DFT results

crystal	space group	functional	total magnetic moment per atom [μ_B/atom]
hexagonal EuYSi4N7	#186	PBE+U	0.5